Calculated properties

compound & symmetry & functional & density ρ [g/cm3] & energy above the lowest-energy combination of other phases [meV per atom] & atomization energy per atom [eV/atom] \\
\hline
Sr$_{2}$Mg(BO$_{3}$)$_{2}$ & C2/m & DFT-PBE & 4.10 & -9 & 6.07 \\
MgHfN$_{2}$ & R-3m & DFT-r2SCAN & 8.54 & 13 & 6.08 \\